Computed values

[PBEsol] (Ca, Hf)-codoped w-Al0.75Sc0.25N with Ca on 4.17% and Hf on 4.17% of cation sites, stress-free, one quasi-random Al32Sc12Hf2Ca2N48 cell, uniform polarization reversal through the layered hexagonal structure (remark: the same calculation in r2SCAN+rVV10 missed its lab check; real films switch at far lower fields): intrinsic coercive field from the path's steepest slope (forward) = 10.8 MV/cm, intrinsic coercive field from the path's steepest slope (backward) = 9.1 MV/cm
[r²SCAN+rVV10] Sr,Mo-codoped polar orthorhombic HfO2 (Pca2₁) with 6.25% Sr and 6.25% Mo on the cation sites, stress-free, one quasi-random Hf28Sr2Mo2O64 cell, uniform polarization reversal with oxygen crossing the cation planes, through Pbcm (remark: this method missed its lab check; real films switch at far lower fields): intrinsic coercive field from the path's steepest slope (forward) = 17.0 MV/cm, intrinsic coercive field from the path's steepest slope (backward) = 16.1 MV/cm
[r2SCAN] Ba,Ta-codoped polar orthorhombic ZrO2 (Pca2₁) with 3.12% Ba and 6.25% Ta on the cation sites, stress-free, one quasi-random Zr29Ta2BaO64 cell, uniform polarization reversal with the polar and spacer layers swapping roles (remark: the same calculation in r2SCAN+rVV10 missed its lab check; real films switch at far lower fields): intrinsic coercive field from the path's steepest slope (forward) = 8.4 MV/cm, intrinsic coercive field from the path's steepest slope (backward) = 7.8 MV/cm
[r²SCAN+rVV10] Al,P-codoped polar orthorhombic Hf0.5Zr0.5O2 (Pca2₁) with 3.12% Al and 3.12% P on the cation sites, stress-free, one quasi-random Hf15Zr15AlPO64 cell, uniform polarization reversal with oxygen crossing the cation planes, through Pbcm (remark: this method missed its lab check; real films switch at far lower fields): intrinsic coercive field from the path's steepest slope (forward) = 27.7 MV/cm, intrinsic coercive field from the path's steepest slope (backward) = 26.2 MV/cm
[LDA] polar orthorhombic (Pca21) ZrO2 with Zn on 3.12% of the cation sites and compensating vacancies on 1.56% of the O sites, (111) film at +2% biaxial strain, one quasi-random Zr31ZnO63 cell, uniform polarization reversal through the tetragonal structure (remark: the same calculation in r2SCAN+rVV10 missed its lab check; real films switch at far lower fields): intrinsic coercive field from the path's steepest slope (forward) = 5.2 MV/cm, intrinsic coercive field from the path's steepest slope (backward) = 5.7 MV/cm
[r²SCAN+rVV10] polar o-phase of Hf0.5Zr0.5O2 (Pca2₁), (011) film at -3% biaxial strain, one quasi-random Hf16Zr16O64 cell, uniform polarization reversal through the tetragonal structure (remark: this method missed its lab check; real films switch at far lower fields): intrinsic coercive field from the path's steepest slope (forward) = 12.5 MV/cm, intrinsic coercive field from the path's steepest slope (backward) = 13.8 MV/cm
[r2SCAN] (Li, Ga)-codoped w-ZnO with Li on 25% and Ga on 25% of cation sites, stress-free, one quasi-random Zn24Li12Ga12O48 cell, uniform polarization reversal through the layered hexagonal structure (remark: the same calculation in r2SCAN+rVV10 missed its lab check; real films switch at far lower fields): intrinsic coercive field from the path's steepest slope (forward) = 15.4 MV/cm, intrinsic coercive field from the path's steepest slope (backward) = 15.2 MV/cm
[LDA] Y,Ta-codoped polar orthorhombic Hf0.5Zr0.5O2 (Pca2₁) with 6.25% Y and 6.25% Ta on the cation sites, (001) film at +2% biaxial strain, one quasi-random Hf14Zr14Y2Ta2O64 cell, uniform polarization reversal with the polar and spacer layers swapping roles (remark: the same calculation in r2SCAN+rVV10 missed its lab check; real films switch at far lower fields): intrinsic coercive field from the path's steepest slope (forward) = 29.9 MV/cm, intrinsic coercive field from the path's steepest slope (backward) = 29.0 MV/cm
[LDA] Mg,Ta-codoped polar orthorhombic ZrO2 (Pca2₁) with 3.12% Mg and 6.25% Ta on the cation sites, stress-free, one quasi-random Zr29Ta2MgO64 cell, uniform polarization reversal with oxygen crossing the cation planes, through Pbcm (remark: the same calculation in r2SCAN+rVV10 missed its lab check; real films switch at far lower fields): intrinsic coercive field from the path's steepest slope (forward) = 14.2 MV/cm, intrinsic coercive field from the path's steepest slope (backward) = 14.2 MV/cm
[r2SCAN] (Mg, V)-codoped w-AlN with Mg on 25% and V on 12.5% of cation sites, stress-free, one quasi-random Al30Mg12V6N48 cell, uniform polarization reversal through the layered hexagonal structure (remark: the same calculation in r2SCAN+rVV10 missed its lab check; real films switch at far lower fields): intrinsic coercive field from the path's steepest slope (forward) = 16.7 MV/cm, intrinsic coercive field from the path's steepest slope (backward) = 16.3 MV/cm
[r2SCAN] (Sr, Ge)-codoped w-AlN with Sr on 4.17% and Ge on 4.17% of cation sites, stress-free, one quasi-random Al44Sr2Ge2N48 cell, uniform polarization reversal through the layered hexagonal structure (remark: the same calculation in r2SCAN+rVV10 missed its lab check; real films switch at far lower fields): intrinsic coercive field from the path's steepest slope (forward) = 35.4 MV/cm, intrinsic coercive field from the path's steepest slope (backward) = 36.2 MV/cm
[PBEsol] polar o-phase of ZrO2 (Pca2₁), (101) film at -3% biaxial strain, uniform polarization reversal with the polar and spacer layers swapping roles (remark: the same calculation in r2SCAN+rVV10 missed its lab check; real films switch at far lower fields): intrinsic coercive field from the path's steepest slope (forward) = 8.8 MV/cm, intrinsic coercive field from the path's steepest slope (backward) = 8.9 MV/cm
[r2SCAN] polar orthorhombic (Pca21) ZrO2 with Ba on 6.25% of the cation sites and compensating vacancies on 3.12% of the O sites, (001) film at +2% biaxial strain, one quasi-random Zr30Ba2O62 cell, uniform polarization reversal with oxygen crossing the cation planes, through Pbcm (remark: the same calculation in r2SCAN+rVV10 missed its lab check; real films switch at far lower fields): intrinsic coercive field from the path's steepest slope (forward) = 15.3 MV/cm, intrinsic coercive field from the path's steepest slope (backward) = 15.2 MV/cm
[PBEsol] Ba,Nb-codoped polar orthorhombic ZrO2 (Pca2₁) with 3.12% Ba and 6.25% Nb on the cation sites, stress-free, one quasi-random Zr29Nb2BaO64 cell, uniform polarization reversal with the polar and spacer layers swapping roles (remark: the same calculation in r2SCAN+rVV10 missed its lab check; real films switch at far lower fields): intrinsic coercive field from the path's steepest slope (forward) = 8.9 MV/cm, intrinsic coercive field from the path's steepest slope (backward) = 8.7 MV/cm
[r2SCAN] Hf0.75Zr0.25O2 (polar orthorhombic Pca2₁) doped with Ba on 3.12% of the cation sublattice and charge-balanced by vacancies on 1.56% of O sites, stress-free, one quasi-random Hf23Zr8BaO63 cell, uniform polarization reversal with oxygen crossing the cation planes, through Pbcm (remark: the same calculation in r2SCAN+rVV10 missed its lab check; real films switch at far lower fields): intrinsic coercive field from the path's steepest slope (forward) = 18.7 MV/cm, intrinsic coercive field from the path's steepest slope (backward) = 17.7 MV/cm
[r²SCAN+rVV10] polar orthorhombic (Pca21) HfO2 with Er on 6.25% of the cation sites and compensating vacancies on 1.56% of the O sites, (111) film at +2% biaxial strain, one quasi-random Hf30Er2O63 cell, uniform polarization reversal through the tetragonal structure (remark: this method missed its lab check; the tetragonal structure is distorted; real films switch at far lower fields): intrinsic coercive field from the path's steepest slope (forward) = 10.9 MV/cm, intrinsic coercive field from the path's steepest slope (backward) = 10.5 MV/cm
[LDA] ZrO2 (polar orthorhombic Pca2₁) doped with Nd on 6.25% of the cation sublattice and charge-balanced by vacancies on 1.56% of O sites, (111) film at 0% biaxial strain, one quasi-random Zr30Nd2O63 cell, uniform polarization reversal with the polar and spacer layers swapping roles (remark: the same calculation in r2SCAN+rVV10 missed its lab check; real films switch at far lower fields): intrinsic coercive field from the path's steepest slope (forward) = 7.1 MV/cm, intrinsic coercive field from the path's steepest slope (backward) = 4.7 MV/cm
[PBEsol] wurtzite AlN with Y on 8.33% of the cation sites, (0001) film at 0% biaxial strain, one quasi-random Al44Y4N48 cell, uniform polarization reversal through the layered hexagonal structure (remark: the same calculation in r2SCAN+rVV10 missed its lab check; real films switch at far lower fields): intrinsic coercive field from the path's steepest slope (forward) = 31.8 MV/cm, intrinsic coercive field from the path's steepest slope (backward) = 31.9 MV/cm
[r2SCAN] Hf0.5Zr0.5O2 (polar orthorhombic Pca2₁) doped with Ba on 3.12% of the cation sublattice and charge-balanced by vacancies on 1.56% of O sites, (111) film at -2% biaxial strain, one quasi-random Zr16Hf15BaO63 cell, uniform polarization reversal with the polar and spacer layers swapping roles (remark: the same calculation in r2SCAN+rVV10 missed its lab check; real films switch at far lower fields): intrinsic coercive field from the path's steepest slope (forward) = 11.8 MV/cm, intrinsic coercive field from the path's steepest slope (backward) = 4.7 MV/cm
[r²SCAN+rVV10] HfO2 (polar orthorhombic Pca2₁) doped with Sc on 12.5% of the cation sublattice and charge-balanced by vacancies on 3.12% of O sites, (111) film at -2% biaxial strain, one quasi-random Hf28Sc4O62 cell, uniform polarization reversal through the tetragonal structure (remark: this method missed its lab check; includes an atom's hop to another site; the tetragonal structure is distorted; real films switch at far lower fields): intrinsic coercive field from the path's steepest slope (forward) = 25.4 MV/cm, intrinsic coercive field from the path's steepest slope (backward) = 21.1 MV/cm
[r2SCAN] (Na, In)-codoped w-ZnO with Na on 16.7% and In on 16.7% of cation sites, stress-free, one quasi-random Zn32Na8In8O48 cell, uniform polarization reversal through the layered hexagonal structure (remark: the same calculation in r2SCAN+rVV10 missed its lab check; real films switch at far lower fields): intrinsic coercive field from the path's steepest slope (forward) = 6.9 MV/cm, intrinsic coercive field from the path's steepest slope (backward) = 6.7 MV/cm
[LDA] polar orthorhombic (Pca21) HfO2 with Sr on 3.12% of the cation sites and Ta on 6.25% of the cation sites, stress-free, one quasi-random Hf29Ta2SrO64 cell, uniform polarization reversal with oxygen crossing the cation planes, through Pbcm (remark: the same calculation in r2SCAN+rVV10 missed its lab check; real films switch at far lower fields): intrinsic coercive field from the path's steepest slope (forward) = 19.6 MV/cm, intrinsic coercive field from the path's steepest slope (backward) = 20.2 MV/cm
[PBEsol] ZrO2 (polar orthorhombic Pca2₁) doped with Er on 6.25% of the cation sublattice and charge-balanced by vacancies on 1.56% of O sites, (111) film at -2% biaxial strain, one quasi-random Zr30Er2O63 cell, uniform polarization reversal with oxygen crossing the cation planes, through Pbcm (remark: the same calculation in r2SCAN+rVV10 missed its lab check; real films switch at far lower fields): intrinsic coercive field from the path's steepest slope (forward) = 14.7 MV/cm, intrinsic coercive field from the path's steepest slope (backward) = 13.4 MV/cm
[r²SCAN+rVV10] wz-ZnO with a cation-site Cd concentration of 25%, (0001) film at -3% biaxial strain, one quasi-random Zn36Cd12O48 cell, uniform polarization reversal through the layered hexagonal structure (remark: this method missed its lab check; real films switch at far lower fields): intrinsic coercive field from the path's steepest slope (forward) = 44.6 MV/cm, intrinsic coercive field from the path's steepest slope (backward) = 45.3 MV/cm
[r²SCAN+rVV10] Pca2₁ HfO2 with an uncompensated oxygen-vacancy concentration of 3.12% of the O sublattice, (001) film at -2% biaxial strain, Hf32O62 cell, uniform polarization reversal with the polar and spacer layers swapping roles (remark: this method missed its lab check; real films switch at far lower fields): intrinsic coercive field from the path's steepest slope (forward) = 19.9 MV/cm, intrinsic coercive field from the path's steepest slope (backward) = 16.5 MV/cm
[r²SCAN+rVV10] Pca21-phase Hf0.5Zr0.5O2 doped with 6.25% La and 3.12% Ce (cation-site basis) and containing 1.56% compensating O vacancies (O-site basis), stress-free, one quasi-random Zr15Hf14La2CeO63 cell, uniform polarization reversal with oxygen crossing the cation planes, through Pbcm (remark: this method missed its lab check; real films switch at far lower fields): intrinsic coercive field from the path's steepest slope (forward) = 15.4 MV/cm, intrinsic coercive field from the path's steepest slope (backward) = 15.5 MV/cm
[PBEsol] HfO2 (polar orthorhombic Pca2₁) doped with Gd on 6.25% of the cation sublattice and charge-balanced by vacancies on 1.56% of O sites, (001) film at -2% biaxial strain, one quasi-random Hf30Gd2O63 cell, uniform polarization reversal through the tetragonal structure (remark: the same calculation in r2SCAN+rVV10 missed its lab check; real films switch at far lower fields): intrinsic coercive field from the path's steepest slope (forward) = 15.4 MV/cm, intrinsic coercive field from the path's steepest slope (backward) = 9.3 MV/cm
[PBEsol] Hf0.75Zr0.25O2 (polar orthorhombic Pca2₁) doped with Ba on 6.25% of the cation sublattice and charge-balanced by vacancies on 3.12% of O sites, stress-free, one quasi-random Hf23Zr7Ba2O62 cell, uniform polarization reversal with oxygen crossing the cation planes, through Pbcm (remark: the same calculation in r2SCAN+rVV10 missed its lab check; real films switch at far lower fields): intrinsic coercive field from the path's steepest slope (forward) = 17.3 MV/cm, intrinsic coercive field from the path's steepest slope (backward) = 17.2 MV/cm
[LDA] polar orthorhombic (Pca21) Hf0.5Zr0.5O2 with Ca on 3.12% of the cation sites and Ta on 6.25% of the cation sites, stress-free, one quasi-random Zr15Hf14Ta2CaO64 cell, uniform polarization reversal through the tetragonal structure (remark: the same calculation in r2SCAN+rVV10 missed its lab check; real films switch at far lower fields): intrinsic coercive field from the path's steepest slope (forward) = 13.1 MV/cm, intrinsic coercive field from the path's steepest slope (backward) = 13.8 MV/cm
[PBEsol] ZrO2 (orthorhombic, Pca21, polar) with 3.12% of the anions replaced by N and 3.12% by F, stress-free, Zr32O60N2F2 cell, uniform polarization reversal with oxygen crossing the cation planes, through Pbcm (remark: the same calculation in r2SCAN+rVV10 missed its lab check; real films switch at far lower fields): intrinsic coercive field from the path's steepest slope (forward) = 14.9 MV/cm, intrinsic coercive field from the path's steepest slope (backward) = 14.4 MV/cm
[r²SCAN+rVV10] HfO2 (polar orthorhombic Pca2₁) doped with In on 6.25% of the cation sublattice and charge-balanced by vacancies on 1.56% of O sites, (001) film at 0% biaxial strain, one quasi-random Hf30In2O63 cell, uniform polarization reversal through the tetragonal structure (remark: this method missed its lab check; real films switch at far lower fields): intrinsic coercive field from the path's steepest slope (forward) = 16.0 MV/cm, intrinsic coercive field from the path's steepest slope (backward) = 16.2 MV/cm
[LDA] wz-ZnS with a cation-site Cd concentration of 50%, stress-free, one quasi-random Zn24Cd24S48 cell, uniform polarization reversal through the layered hexagonal structure (remark: the same calculation in r2SCAN+rVV10 missed its lab check; real films switch at far lower fields): intrinsic coercive field from the path's steepest slope (forward) = 37.1 MV/cm, intrinsic coercive field from the path's steepest slope (backward) = 36.9 MV/cm